Simulation summary

An O atom (bonded to 3 Ga; 3.50 Å from the defect) at an O vacancy (charge +2; the missing O was bonded to 2 Ga and 1 Zn; nearest metals Zn at 2.2 Å, Ga at 2.3 Å, Ga at 2.6 Å, Zn at 3.3 Å and Zn at 3.5 Å) in amorphous mixed oxide of indium, gallium and zinc in the atomic proportions 1:2:1 was studied in r²SCAN (remark: not checked against measurements; a learned potential made the glass; without the cell's charged background, about 0.2 eV higher per unit of positive charge; with the core hole its sign may differ), where its initial-state O 1s binding-energy shift (relative to its element's mean in the defect-free film) equals 0.01 eV and its initial-state O 1s binding-energy shift (relative to the same atom without the defect) equals -0.23 eV.
Within harmonic transition-state theory on rev-vdW-DF2, the reaction Ir(EtCp)* + O* → Ir* + cyclo[C(CH2CH3)(O)CHCHCHCH]* on Ir(211) (remark: this method missed its lab check on barriers; the saddle is only one stage's, and another may be higher; DFT didn't follow the whole path) is found to have a log10 of the forward rate constant in s⁻¹ (200 °C, per site at unit coverages) of -17.3, a log10 of the forward rate constant in s⁻¹ (300 °C, per site at unit coverages) of -12.2, a log10 of the forward rate constant in s⁻¹ (400 °C, per site at unit coverages) of -8.6 and a log10 of the backward rate constant in s⁻¹ (300 °C, per site at unit coverages) of -2.8.
Within r2SCAN with semicore states, an O atom (bonded to 2 In and 1 Zn at 2.02 to 2.14 Å) in amorphous In-Ga-Zn oxide (In:Ga:Zn = 4:2:3) (defect-free, quenched sample 2) (remark: such values missed their lab check; a learned potential made the glass) is found to have a quadrupole coupling C_Q of ¹⁷O of 3.08 MHz.
The reaction Si-Si + H2O → Si-OH + H-Si of one molecule with one Si-Si bond in SiN:H (Si-rich, amorphous, H content 13 at.%, model Si52N56H16) (at one 2.37 Å bond picked for a low product, with the attacked Si bonded to 3 N and 1 Si, and the leaving Si to 3 N and 1 Si at angles of 98°, 98° and 117° to the bond, with the molecule beside it, before it reacts) was studied in r2SCAN+rVV10 (remark: the glass is a bond-switching model), where its distance from the attacked Si to the leaving Si equals 2.38 Å, its distance from the attacked Si to the molecule's O equals 2.54 Å, its distance from the molecule's O to the transferred H equals 0.97 Å and its distance from the leaving Si to the transferred H equals 4.59 Å.
Within r²SCAN, a Zn atom (bonded to 4 O; 4.00 Å from the defect) at an O vacancy holding one H (charge +1; as H on metal; the missing O was bonded to 1 Ga and 3 Zn; nearest metals Zn at 1.5 Å, Zn at 2.1 Å, Zn at 2.1 Å, Ga at 2.4 Å and Zn at 3.4 Å) in a-Ga-Zn-O (cation ratio Ga:Zn = 1:5) (remark: such values missed their lab check; a learned potential made the glass) is found to have a quadrupole coupling C_Q of ⁶⁷Zn of 30.1 MHz and a field-gradient asymmetry η of 0.54.
outward diffusion of B at the Mo(110) surface (1.8 B atoms/nm², from its most stable site 2.15 to 4.3 Å deep to that up to 2.15 Å deep) was studied in BEEF-vdW on rescaled rev-vdW-DF2 geometries (remark: not checked against measurements), where its overall barrier (without zero-point energy) equals 0.97 eV.
Tetrakis(dimethylamido)hafnium adsorbed on a full inhibitor layer of HCOOH (bound by HCOOH + NH2* → CHO2* + NH3; 4.3 per nm²) on amorphous Si3N4 with 4.3 NH2 and 4.3 NH per 100 Å² of surface (1.16 nm² cell) was studied in transition-state theory on rev-vdW-DF2//r2SCAN+rVV10 (remark: not checked against measurements; one patch of a glass that a learned potential made; the slab has a lower form; with estimated vibrations), where its log10 of the rate constant of molecular desorption in s⁻¹ (150 °C) equals 11.6.
wurtzite-type Al0.67Sc0.33N with lanthanum substituted on 8.33% of the cation sites ((0001) film at +1% biaxial strain, one quasi-random Al28Sc16La4N48 cell, lowest unconstrained path found for polarization reversal in 48 formula units) was studied in GGA-PBEsol (remark: not checked against measurements), where its switching barrier equals 57.7 meV per formula unit.